Relaxed structures from a DFT study of interstitial H near the interface of HfO2/SiO2 on Si(110)

They can include metastable forms and reference structures, such as a clean host or a free molecule. Learned potentials proposed many of the starting structures, and made any amorphous part.

A periodic cell (H5Hf34O130Si122, net moment 1 μB), relaxed in r2SCAN:
291
Lattice="10.8885 0 0 0 11.549 0 -0.6497 0.8591 35.8661" pbc="T T T"
Si 2.387 5.849 0.156
Si 6.694 7.966 0.248
Si 2.534 9.86 0.248
Si 6.744 3.954 0.332
Si 8.008 5.992 0.26
Si 1.171 7.906 0.308
Si 7.888 10.028 0.318
Si 6.484 0.369 0.512
Si 8.089 2.042 0.5
Si 2.568 2.127 0.454
Si 1.092 3.936 0.515
Si 1.215 0.217 0.567
Si 3.909 5.958 2.064
Si 5.285 7.9 2.171
Si 3.871 9.8 2.224
Si 9.319 9.844 2.245
Si 5.335 4.065 2.257
Si 9.328 5.974 2.256
Si 10.717 7.91 2.272
Si 5.168 0.203 2.392
Si 9.425 2.096 2.398
Si 3.911 2.172 2.366
Si 10.687 4.051 2.428
Si 10.748 0.164 2.467
Si 2.587 5.982 4.101
Si 6.599 7.879 4.145
Si 6.631 0.183 4.231
Si 7.965 2.127 4.227
Si 6.644 4.077 4.209
Si 8.003 5.993 4.195
Si 1.184 7.883 4.197
Si 2.554 9.792 4.206
Si 7.971 9.793 4.174
Si 1.226 0.179 4.33
Si 2.528 2.151 4.27
Si 1.2 4.089 4.29
Si 5.279 0.197 6.144
Si 3.94 2.139 6.146
Si 9.337 2.18 6.145
Si 5.285 4.067 6.128
Si 3.906 5.976 6.086
Si 9.347 5.988 6.134
Si 5.278 7.882 6.092
Si 10.743 7.88 6.14
Si 3.94 9.806 6.122
Si 9.324 9.758 6.105
Si 10.725 4.083 6.206
Si 10.629 0.196 6.261
H 9.713 11.689 7.618
Si 1.286 0.2 8.05
Si 7.984 5.985 8.047
Si 6.598 7.884 8.034
Si 7.971 9.794 8.05
Si 6.641 0.203 8.057
Si 2.599 2.149 8.073
Si 7.997 2.144 8.092
Si 1.208 4.052 8.136
Si 6.628 4.058 8.067
Si 2.577 5.966 8.065
Si 1.227 7.906 8.061
Si 2.606 9.812 8.068
Si 9.416 5.999 9.909
Si -0.17 11.73 9.864
Si 3.904 2.142 10.032
Si 9.413 2.122 10.001
Si 5.31 4.037 10.017
Si 3.909 5.933 10.039
Si -0.135 7.92 9.973
Si 5.247 7.881 9.962
Si 3.92 9.828 10.044
Si 9.359 9.82 9.963
Si 5.28 11.756 9.98
Si -0.161 4.074 10.071
Si 6.864 4.024 11.815
Si 8.097 6 11.809
Si 6.709 7.879 11.785
Si 1.122 11.736 11.763
Si 2.369 2.172 11.856
Si 1.247 7.875 11.883
Si 8.043 9.826 11.937
Si 6.679 11.774 11.863
Si 8.124 2.059 11.979
Si 2.543 5.944 11.996
Si 2.525 9.851 11.982
Si 1.028 4.073 12.132
Si 5.376 4.099 13.538
Si 5.158 0.444 13.616
Si 3.832 2.345 13.604
Si 5.386 8.008 13.684
Si -0.121 11.716 13.717
Si 4.071 6.008 13.807
Si 9.289 6.004 13.818
Si -0.066 7.791 13.796
Si 9.497 9.694 13.847
Si 4.105 9.928 13.757
Si 9.231 1.901 14.123
Si 10.449 3.996 14.164
O 1.249 11.852 14.685
H 5.865 0.719 14.869
H 8.292 6.224 14.905
O 6.363 8.33 14.966
O 3.283 2.783 15.135
O 5.632 3.954 15.21
O 0.852 7.813 15.197
O 3.504 5.478 15.3
O 8.76 9.341 15.29
O 8.242 1.48 15.404
O 3.864 9.718 15.387
O 0.267 4.235 15.668
Si 4.104 4.033 15.852
Si 7.279 9.23 15.939
O 6.843 10.789 16.114
Si 1.255 11.54 16.259
O 0.429 10.156 16.412
Si 7.612 0.585 16.629
Si 0.93 8.626 16.585
Si 3.452 9.92 16.914
O 0.499 1.161 17.014
O 2.698 11.359 16.955
Si -0.119 4.51 17.204
O 2.426 8.685 17.208
O 4.047 3.924 17.442
O 9.416 5.4 17.357
O 7.198 8.492 17.359
O 6.529 1.417 17.529
O 8.787 11.652 17.643
O -0.045 8.013 17.691
O 10.416 3.178 18.047
O 1.074 5.258 18.01
O 4.541 9.932 18.113
Si 0.475 1.936 18.407
O 7.057 5.886 18.642
Si 8.648 5.762 18.712
O 1.936 2.319 19.013
Si 6.513 1.805 19.113
O 8.986 7.336 19.174
Hf 6.855 7.939 19.188
Si 10.485 8.007 19.246
O 7.312 3.168 19.345
Hf 3.652 3.72 19.357
Hf 9.121 11.138 19.501
O -0.11 1.018 19.647
Si 1.258 5.552 19.617
O 4.776 7.909 19.668
Si 4.23 9.486 19.665
O 5.004 2.061 19.754
O 2.845 5.589 19.856
O 7.715 9.626 19.89
O 7.258 0.615 19.977
O 0.592 6.991 20.006
O 10.384 9.451 19.972
O 9.004 4.99 20.093
O 2.732 9.805 20.127
O 0.587 4.371 20.488
O 5.027 4.781 20.506
Hf 7.004 4.554 20.73
O 5.229 10.124 20.764
O 6.706 6.722 21.016
Hf 1.614 1.472 21.076
O 2.997 2.965 21.147
Hf 4.489 6.64 21.418
O 9.038 11.299 21.54
Hf 6.915 10.769 21.616
O 3.18 12.036 21.788
Hf 10.101 4.665 21.93
Hf 4.593 2.111 21.986
O 3.089 7.968 22.02
O 0.726 11.206 21.994
O 6.395 3.063 22.062
O 9.549 7.449 22.093
Hf 2.491 10.003 22.14
Hf 9.997 9.437 22.235
O 8.079 5.028 22.537
O 7.799 9.214 22.606
O 5.659 12.015 22.632
O 9.449 2.877 22.686
O 1.017 2.17 22.83
O 3.402 5.578 22.801
Hf 7.737 7.129 22.815
O 0.949 8.787 22.948
O 0.522 5.553 23.002
O 5.607 7.407 23.104
Hf 10.141 0.883 23.231
Hf 1.784 6.986 23.457
O 3.758 2.893 23.73
Hf 7.583 2.916 23.751
O 3.786 10.027 23.758
O 8.234 0.979 23.892
O 9.797 10.495 23.897
O 5.981 4.69 24.446
Hf 4.015 4.836 24.537
Hf 4.88 8.498 24.621
O 6.289 10.133 24.627
Hf 4.971 11.684 24.58
Hf 1.906 2.299 24.746
O 6.051 1.883 24.796
O 8.337 6.74 24.757
O 3.331 7.131 24.838
O 0.186 1.153 25.013
O 3.128 0.773 25.26
O 2.077 4.282 25.272
O 0.684 6.818 25.365
Hf 8.278 10.547 25.407
O 7.962 3.527 25.649
Hf 7.151 5.455 26.014
O 5.865 7.091 26
O 9.721 9.23 26.011
Hf 9.797 7.35 26.126
O 8.868 12.038 26.488
O 3.89 5.42 26.649
O 4.51 9.245 26.601
O 5.271 11.815 26.641
Hf 6.449 2.35 26.741
Hf 1.745 5.682 26.805
O 1.596 2.054 26.888
O 7.371 9.831 27.069
Hf -0.11 12.073 27.051
O 4.399 2.572 27.179
O 8.576 6.148 27.334
Hf 3.254 0.801 27.413
O 6.23 4.283 27.403
O 1.737 10.844 27.377
Hf 4.458 7.345 27.461
O 0.137 4.671 27.566
O 2.445 7.553 27.609
Hf 5.731 10.209 27.923
O -0.126 7.418 27.991
Hf 1.118 9.048 28.263
Hf 4.394 4.184 28.416
O 6.803 1.662 28.529
O -0.434 1.758 28.491
O 2.454 4.562 28.477
O -0.509 10.456 28.469
Hf 1.034 3.048 28.703
O 5.353 8.506 28.943
Hf 9.767 5.678 28.979
O 4.897 6.063 29.029
O 4.295 11.443 29.019
O 2.632 1.838 29.265
O 8.025 11.302 29.644
O 8.248 4.629 29.732
Si 9.488 10.635 29.82
Si 7.301 1.168 29.971
O 0.188 4.345 30.13
O 1.729 8.984 30.076
O 4.685 3.296 30.305
O 9.167 9.163 30.301
Hf 4.101 1.144 30.595
O 8.339 2.196 30.634
Hf 5.346 7.216 30.639
O 9.744 6.744 30.65
O 6.027 0.916 30.926
O -0.493 11.461 30.869
Si 8.166 3.747 31.076
O 7.215 7.515 31.051
Si 8.773 7.897 31.198
O 3.983 8.404 31.376
Si 2.387 8.489 31.488
O 0.418 2.304 31.616
Si 0.047 3.891 31.698
Si 5.183 4.044 31.709
O 4.81 5.59 31.711
O 6.78 3.903 31.887
O 1.79 7.033 31.88
Si -0.233 0.888 32.113
O 9.387 4.083 32.114
O 3.279 11.766 32.117
O 1.102 4.649 32.657
O 8.995 8.354 32.737
O 1.979 9.499 32.673
O 4.409 3.086 32.797
O 9.276 1.116 32.92
Si 2.266 11.021 33.135
O 0.845 11.781 33.106
Si 1.284 6.194 33.155
O -0.185 6.629 33.645
Si 9.575 7.687 34.067
Si 4.338 3.046 34.428
O 2.27 6.41 34.447
Si 8.944 1.146 34.491
O 2.74 10.947 34.698
O 8.123 2.49 34.899
O 2.794 3.051 34.91
O 5.097 4.399 34.931
O 8.412 6.889 34.86
H 5.139 8.798 34.924
O 8.152 11.324 34.869
O 5.023 1.679 34.986
O 10.247 8.838 34.988
O -0.54 1.239 35.249
H -0.509 4.617 35.248

A periodic cell (H5Hf34O130Si122, net moment 1 μB), relaxed in r2SCAN:
291
Lattice="10.8885 0 0 0 11.549 0 -0.6497 0.8591 35.8661" pbc="T T T"
Si 2.393 5.852 0.156
Si 6.705 7.97 0.244
Si 2.538 9.864 0.239
Si 6.752 3.958 0.327
Si 8.015 5.995 0.256
Si 1.175 7.909 0.306
Si 7.899 10.031 0.324
Si 1.222 0.227 0.543
Si 6.492 0.372 0.51
Si 8.095 2.047 0.5
Si 2.579 2.135 0.452
Si 1.098 3.94 0.519
Si 3.917 5.962 2.066
Si 5.299 7.903 2.167
Si 3.882 9.798 2.211
Si 5.345 4.071 2.254
Si 9.33 5.978 2.257
Si 10.721 7.913 2.272
Si 9.325 9.848 2.255
Si 5.174 0.204 2.388
Si 10.756 0.171 2.434
Si 9.426 2.1 2.403
Si 3.925 2.179 2.361
Si 10.689 4.054 2.43
Si 2.589 5.986 4.104
Si 6.605 7.891 4.15
Si 6.635 0.186 4.228
Si 7.97 2.127 4.241
Si 6.652 4.08 4.207
Si 8.007 5.998 4.199
Si 1.185 7.889 4.2
Si 2.566 9.791 4.187
Si 7.982 9.803 4.192
Si 1.247 0.181 4.283
Si 2.539 2.159 4.258
Si 1.202 4.09 4.292
Si 5.285 0.201 6.142
Si 10.687 0.166 6.109
Si 3.951 2.143 6.136
Si 5.291 4.076 6.126
Si 3.909 5.989 6.09
Si 9.36 5.978 6.134
Si 5.273 7.9 6.093
Si 10.739 7.885 6.144
Si 3.925 9.826 6.124
Si 9.341 9.784 6.127
Si 9.36 2.12 6.155
Si 10.728 4.056 6.213
H 0.304 1.738 7.926
Si 1.146 0.311 8.027
Si 7.99 5.986 8.041
Si 6.605 7.891 8.026
Si 6.633 0.207 8.067
Si 8.01 2.127 8.101
Si 2.637 2.176 8.08
Si 1.228 4.066 8.135
Si 6.643 4.051 8.058
Si 2.579 5.995 8.066
Si 1.222 7.933 8.061
Si 7.972 9.808 8.063
Si 2.573 9.858 8.063
Si 9.416 5.99 9.908
Si 10.671 11.709 9.907
Si 3.92 2.149 10.044
Si 9.4 2.117 10.027
Si 5.322 4.046 10.011
Si 3.916 5.945 10.032
Si -0.14 7.915 9.974
Si 5.243 7.9 9.95
Si 3.903 9.846 10.033
Si 9.336 9.798 9.989
Si 5.28 11.759 9.993
Si -0.155 4.064 10.067
Si 6.855 4.036 11.825
Si 8.095 6.007 11.809
Si 6.695 7.882 11.785
Si 1.125 11.733 11.766
Si 2.365 2.175 11.853
Si 1.244 7.874 11.882
Si 6.673 11.777 11.877
Si 8.107 2.071 11.996
Si 2.546 5.947 11.991
Si 2.524 9.849 11.982
Si 8.028 9.823 11.959
Si 1.027 4.078 12.13
Si 5.364 4.106 13.541
Si 5.149 0.446 13.626
Si 3.823 2.346 13.606
Si 5.38 8.007 13.688
Si -0.125 11.718 13.718
Si 4.06 6.013 13.813
Si 9.287 6.007 13.818
Si -0.064 7.79 13.799
Si 4.101 9.928 13.762
Si 9.497 9.692 13.855
Si 9.226 1.905 14.126
Si 10.448 3.999 14.164
O 1.246 11.856 14.685
H 5.851 0.725 14.882
H 8.292 6.226 14.906
O 6.367 8.33 14.962
O 3.271 2.785 15.135
O 5.62 3.957 15.213
O 0.855 7.813 15.198
O 3.49 5.48 15.303
O 8.765 9.337 15.3
O 8.241 1.482 15.41
O 3.859 9.711 15.39
O 0.266 4.238 15.668
Si 4.092 4.035 15.854
Si 7.279 9.228 15.94
O 6.843 10.788 16.11
Si 1.254 11.541 16.259
O 0.429 10.157 16.41
Si 7.611 0.584 16.631
Si 0.929 8.626 16.586
Si 3.449 9.92 16.918
O 0.498 1.161 17.014
O 2.698 11.36 16.953
Si -0.12 4.511 17.204
O 2.422 8.687 17.215
O 4.037 3.924 17.443
O 9.414 5.4 17.356
O 7.191 8.492 17.36
O 6.526 1.413 17.531
O 8.785 11.649 17.644
O -0.049 8.015 17.69
O 10.415 3.179 18.046
O 1.073 5.26 18.009
O 4.539 9.933 18.115
Si 0.472 1.936 18.408
O 7.055 5.885 18.642
Si 8.646 5.761 18.711
O 1.933 2.318 19.014
Si 6.511 1.803 19.114
O 8.983 7.336 19.174
Hf 6.853 7.938 19.189
Si 10.483 8.007 19.245
O 7.31 3.166 19.344
Hf 3.649 3.72 19.359
Hf 9.119 11.137 19.502
O -0.113 1.018 19.647
Si 1.257 5.553 19.616
O 4.773 7.907 19.668
Si 4.229 9.485 19.666
O 5.002 2.06 19.755
O 2.843 5.589 19.857
O 7.714 9.625 19.892
O 7.256 0.613 19.979
O 0.591 6.992 20.005
O 10.382 9.451 19.972
O 9.002 4.989 20.091
O 2.731 9.805 20.128
O 0.585 4.372 20.486
O 5.026 4.78 20.506
Hf 7.002 4.553 20.729
O 5.228 10.12 20.766
O 6.705 6.721 21.016
Hf 1.613 1.47 21.075
O 2.995 2.964 21.148
Hf 4.487 6.639 21.418
O 9.036 11.297 21.54
Hf 6.914 10.767 21.618
O 3.179 12.035 21.789
Hf 10.099 4.664 21.929
Hf 4.591 2.11 21.986
O 3.088 7.967 22.019
O 0.725 11.205 21.993
O 6.394 3.061 22.061
O 9.548 7.446 22.091
Hf 2.49 10.001 22.14
Hf 9.996 9.435 22.235
O 8.078 5.026 22.535
O 7.8 9.213 22.608
O 5.658 12.014 22.631
O 9.447 2.876 22.684
O 1.016 2.169 22.829
O 3.4 5.577 22.8
Hf 7.736 7.127 22.815
O 0.947 8.786 22.948
O 0.521 5.551 23.001
O 5.606 7.405 23.104
Hf 10.14 0.882 23.23
Hf 1.783 6.984 23.457
O 3.758 2.892 23.73
Hf 7.582 2.915 23.75
O 3.784 10.025 23.759
O 8.232 0.977 23.889
O 9.798 10.495 23.897
O 5.981 4.688 24.445
Hf 4.014 4.835 24.537
Hf 4.879 8.497 24.621
O 6.287 10.131 24.624
Hf 4.969 11.683 24.579
Hf 1.905 2.299 24.744
O 6.051 1.881 24.794
O 8.338 6.735 24.755
O 3.331 7.129 24.837
O 0.185 1.153 25.012
O 3.127 0.771 25.258
O 2.077 4.281 25.271
O 0.684 6.816 25.364
Hf 8.277 10.545 25.404
O 7.962 3.524 25.648
Hf 7.151 5.452 26.014
O 5.865 7.089 25.999
O 9.717 9.226 26.006
Hf 9.797 7.346 26.124
O 8.868 12.036 26.485
O 3.89 5.419 26.649
O 4.511 9.243 26.601
O 5.269 11.812 26.639
Hf 6.448 2.348 26.739
Hf 1.745 5.681 26.805
O 1.596 2.052 26.886
Hf -0.11 12.072 27.049
O 7.37 9.83 27.066
O 4.398 2.571 27.176
O 8.576 6.146 27.334
Hf 3.253 0.799 27.411
O 6.231 4.28 27.403
O 1.737 10.843 27.376
Hf 4.459 7.343 27.46
O 0.138 4.669 27.564
O 2.446 7.552 27.607
Hf 5.732 10.208 27.922
O -0.124 7.415 27.988
Hf 1.118 9.045 28.261
Hf 4.394 4.182 28.415
O 6.802 1.656 28.526
O -0.434 1.756 28.488
O 2.454 4.561 28.476
O -0.511 10.453 28.462
Hf 1.034 3.046 28.701
O 5.357 8.504 28.941
Hf 9.769 5.675 28.978
O 4.898 6.06 29.027
O 4.295 11.441 29.017
O 2.632 1.837 29.262
O 8.021 11.296 29.641
O 8.249 4.627 29.73
Si 9.486 10.631 29.814
Si 7.301 1.163 29.968
O 0.189 4.341 30.13
O 1.729 8.978 30.073
O 4.687 3.294 30.303
O 9.169 9.157 30.294
Hf 4.102 1.143 30.592
O 8.34 2.193 30.627
Hf 5.35 7.213 30.637
O 9.748 6.74 30.65
O 6.027 0.913 30.924
O -0.494 11.459 30.858
Si 8.168 3.743 31.073
O 7.219 7.512 31.05
Si 8.777 7.895 31.197
O 3.986 8.401 31.37
Si 2.39 8.481 31.484
O 0.418 2.299 31.617
Si 0.048 3.886 31.698
Si 5.185 4.041 31.707
O 4.814 5.587 31.709
O 6.783 3.898 31.884
O 1.797 7.024 31.876
Si -0.237 0.882 32.107
O 9.388 4.077 32.113
O 3.276 11.761 32.108
O 1.104 4.644 32.657
O 9.001 8.355 32.734
O 1.983 9.489 32.67
O 4.413 3.084 32.795
O 9.268 1.106 32.91
Si 2.265 11.013 33.127
O 0.841 11.767 33.094
Si 1.288 6.19 33.154
O -0.179 6.629 33.64
Si 9.582 7.687 34.063
Si 4.345 3.048 34.426
O 2.274 6.408 34.447
Si 8.956 1.153 34.485
O 2.743 10.945 34.688
O 8.129 2.492 34.898
O 2.801 3.061 34.907
O 5.107 4.401 34.924
O 8.421 6.889 34.857
H 5.148 8.804 34.922
O 8.182 11.328 34.888
O 5.027 1.682 34.986
O 10.253 8.839 34.985
O -0.512 1.272 35.209
H -0.501 4.623 35.249

A periodic cell (H5Hf34O130Si122, net moment 1 μB), relaxed in r2SCAN:
291
Lattice="10.8885 0 0 0 11.549 0 -0.6497 0.8591 35.8661" pbc="T T T"
Si 2.402 5.847 0.155
Si 6.709 7.968 0.241
Si 2.54 9.864 0.236
Si 6.756 3.955 0.33
Si 8.019 5.992 0.256
Si 1.185 7.902 0.304
Si 7.905 10.028 0.323
Si 1.226 0.224 0.542
Si 6.496 0.368 0.51
Si 8.098 2.044 0.503
Si 2.584 2.129 0.454
Si 1.106 3.937 0.524
Si 3.925 5.959 2.067
Si 5.294 7.911 2.159
Si 3.878 9.802 2.209
Si 9.34 9.835 2.246
Si 5.351 4.063 2.259
Si 9.334 5.973 2.254
Si 10.732 7.902 2.268
Si 5.183 0.2 2.39
Si 10.764 0.163 2.436
Si 9.437 2.093 2.403
Si 3.929 2.175 2.364
Si 10.696 4.049 2.435
Si 2.589 5.985 4.102
Si 6.6 7.898 4.134
Si 6.67 0.161 4.211
Si 7.989 2.113 4.246
Si 6.658 4.066 4.212
Si 7.979 6.007 4.174
Si 1.187 7.888 4.2
Si 2.568 9.787 4.189
Si 8.01 9.788 4.184
Si 1.246 0.178 4.291
Si 2.539 2.151 4.261
Si 1.208 4.089 4.303
Si 5.324 0.159 6.122
Si 10.722 0.199 6.147
Si 4.005 2.087 6.094
Si 5.29 4.056 6.127
Si 3.912 5.965 6.08
Si 9.312 6.023 6.107
Si 5.277 7.882 6.085
Si 10.74 7.894 6.144
Si 3.934 9.804 6.12
Si 9.36 9.812 6.134
Si 9.364 2.132 6.175
Si 10.656 4.114 6.169
Si 7.976 5.991 8.041
Si 6.6 7.894 8.026
Si 1.212 11.67 8.025
Si 6.64 0.199 8.071
Si 2.856 1.75 8.068
Si 8.001 2.13 8.103
H 1.862 3.054 8.055
Si 6.637 4.051 8.058
Si 0.963 4.381 8.147
Si 2.598 6.014 8.065
Si 1.224 7.905 8.063
Si 2.591 9.799 8.067
Si 7.983 9.807 8.063
Si 9.364 6.034 9.937
Si 10.697 11.738 9.873
Si 9.399 2.129 10.015
Si 5.317 4.029 10.008
Si 3.917 5.925 10.039
Si -0.139 7.923 9.977
Si 5.245 7.884 9.957
Si 3.91 9.826 10.041
Si 9.352 9.821 9.983
Si 5.308 11.727 10.014
Si 3.953 2.104 10.078
Si 10.656 4.115 10.129
Si 2.358 2.171 11.848
Si 6.855 4.023 11.819
Si 8.058 6.019 11.838
Si 6.682 7.893 11.802
Si 1.12 11.732 11.757
Si 1.243 7.874 11.886
Si 6.701 11.757 11.897
Si 8.121 2.062 11.995
Si 2.545 5.949 11.993
Si 2.522 9.848 11.981
Si 8.05 9.813 11.965
Si 1.03 4.08 12.138
Si 5.363 4.099 13.536
Si 5.154 0.445 13.626
Si 3.821 2.343 13.6
Si 5.364 8.017 13.697
Si -0.122 11.711 13.716
Si 4.063 6.01 13.812
Si 9.285 6.005 13.827
Si -0.058 7.782 13.807
Si 4.089 9.936 13.766
Si 9.506 9.682 13.862
Si 9.234 1.901 14.129
Si 10.45 3.997 14.169
O 1.25 11.851 14.682
H 5.827 0.73 14.897
H 8.305 6.221 14.93
O 6.354 8.332 14.972
O 3.269 2.779 15.13
O 5.619 3.948 15.207
O 0.864 7.8 15.206
O 3.491 5.473 15.299
O 8.76 9.331 15.301
O 8.242 1.481 15.408
O 3.846 9.729 15.395
O 0.269 4.239 15.67
Si 4.091 4.027 15.849
Si 7.275 9.229 15.942
O 6.843 10.79 16.108
Si 1.251 11.539 16.258
O 0.432 10.15 16.402
Si 7.612 0.584 16.63
Si 0.934 8.621 16.589
Si 3.445 9.927 16.926
O 0.487 1.158 17.009
O 2.688 11.364 16.968
Si -0.119 4.511 17.207
O 2.425 8.688 17.222
O 4.036 3.917 17.439
O 9.415 5.4 17.359
O 7.19 8.495 17.363
O 6.527 1.414 17.53
O 8.784 11.646 17.644
O -0.047 8.014 17.692
O 10.416 3.178 18.047
O 1.074 5.259 18.012
O 4.54 9.94 18.119
Si 0.471 1.932 18.405
O 7.055 5.885 18.642
Si 8.646 5.761 18.713
O 1.932 2.313 19.01
Si 6.511 1.802 19.114
O 8.984 7.335 19.175
Hf 6.853 7.937 19.192
Si 10.484 8.006 19.248
O 7.311 3.164 19.346
Hf 3.649 3.718 19.356
Hf 9.118 11.135 19.503
O -0.114 1.015 19.645
Si 1.258 5.552 19.619
O 4.773 7.908 19.668
Si 4.23 9.486 19.669
O 5.002 2.059 19.753
O 2.844 5.588 19.858
O 7.714 9.623 19.896
O 7.255 0.611 19.979
O 0.591 6.991 20.008
O 10.382 9.449 19.974
O 9.002 4.988 20.093
O 2.731 9.805 20.129
O 0.585 4.37 20.487
O 5.026 4.778 20.503
Hf 7.002 4.551 20.729
O 5.229 10.118 20.77
O 6.704 6.72 21.017
Hf 1.612 1.468 21.073
O 2.994 2.962 21.144
Hf 4.487 6.637 21.418
O 9.037 11.296 21.541
Hf 6.915 10.766 21.622
O 3.178 12.034 21.789
Hf 10.099 4.662 21.93
Hf 4.59 2.11 21.985
O 3.088 7.966 22.019
O 0.725 11.204 21.993
O 6.393 3.061 22.061
O 9.547 7.445 22.092
Hf 2.489 10 22.142
Hf 9.996 9.434 22.236
O 8.077 5.025 22.536
O 7.801 9.212 22.611
O 5.657 12.015 22.631
O 9.447 2.875 22.685
O 1.016 2.169 22.827
O 3.401 5.575 22.8
Hf 7.736 7.125 22.817
O 0.947 8.784 22.949
O 0.52 5.55 23.002
O 5.606 7.404 23.104
Hf 10.14 0.882 23.23
Hf 1.783 6.982 23.457
O 3.758 2.892 23.728
Hf 7.581 2.913 23.75
O 3.783 10.023 23.759
O 8.231 0.975 23.887
O 9.8 10.495 23.898
O 5.981 4.686 24.446
Hf 4.015 4.834 24.537
Hf 4.879 8.495 24.621
O 6.286 10.131 24.623
Hf 4.968 11.682 24.579
Hf 1.905 2.299 24.743
O 6.051 1.88 24.796
O 8.338 6.732 24.756
O 3.332 7.126 24.837
O 0.185 1.153 25.011
O 3.126 0.771 25.257
O 2.078 4.28 25.271
O 0.685 6.815 25.364
Hf 8.277 10.544 25.403
O 7.962 3.523 25.648
Hf 7.152 5.45 26.015
O 5.866 7.087 25.999
O 9.714 9.222 26.005
Hf 9.797 7.343 26.124
O 8.869 12.035 26.483
O 3.891 5.417 26.649
O 4.511 9.241 26.601
O 5.267 11.81 26.638
Hf 6.449 2.345 26.74
Hf 1.747 5.68 26.805
O 1.596 2.052 26.885
Hf -0.11 12.071 27.048
O 7.37 9.832 27.066
O 4.4 2.569 27.178
O 8.576 6.144 27.335
Hf 3.253 0.798 27.411
O 6.232 4.277 27.404
O 1.738 10.841 27.374
Hf 4.46 7.342 27.46
O 0.139 4.668 27.564
O 2.447 7.551 27.607
Hf 5.731 10.208 27.922
O -0.123 7.414 27.988
Hf 1.119 9.044 28.261
Hf 4.394 4.181 28.416
O 6.804 1.646 28.524
O -0.434 1.755 28.487
O 2.455 4.56 28.476
O -0.509 10.453 28.462
Hf 1.035 3.045 28.7
O 5.358 8.503 28.941
Hf 9.77 5.673 28.978
O 4.901 6.059 29.028
O 4.294 11.439 29.017
O 2.633 1.837 29.261
O 8.024 11.29 29.647
O 8.251 4.623 29.73
Si 9.49 10.629 29.815
Si 7.303 1.159 29.969
O 0.19 4.338 30.129
O 1.731 8.976 30.073
O 4.688 3.293 30.303
O 9.181 9.153 30.295
Hf 4.103 1.142 30.591
O 8.341 2.19 30.626
Hf 5.354 7.213 30.637
O 9.749 6.736 30.651
O 6.028 0.911 30.924
O -0.489 11.458 30.859
O 7.222 7.516 31.049
Si 8.17 3.74 31.073
Si 8.782 7.893 31.197
O 3.987 8.398 31.37
Si 2.392 8.479 31.484
O 0.422 2.296 31.616
Si 0.051 3.883 31.697
Si 5.188 4.04 31.707
O 4.819 5.586 31.709
O 6.786 3.896 31.884
O 1.799 7.022 31.877
Si -0.233 0.881 32.108
O 9.391 4.074 32.112
O 3.277 11.759 32.107
O 1.107 4.641 32.656
O 9.007 8.351 32.734
O 1.984 9.488 32.669
O 4.416 3.083 32.796
O 9.272 1.107 32.91
Si 2.268 11.012 33.127
O 0.844 11.766 33.097
Si 1.292 6.185 33.154
O -0.175 6.624 33.642
Si 9.586 7.682 34.064
Si 4.35 3.046 34.427
O 2.28 6.401 34.445
Si 8.957 1.154 34.486
O 2.748 10.942 34.686
O 8.13 2.492 34.899
O 2.806 3.058 34.908
O 5.112 4.399 34.927
O 8.421 6.884 34.854
H 5.158 8.8 34.914
O 8.184 11.328 34.886
O 5.034 1.679 34.985
O -0.63 8.832 34.987
O -0.513 1.275 35.213
H -0.497 4.619 35.257
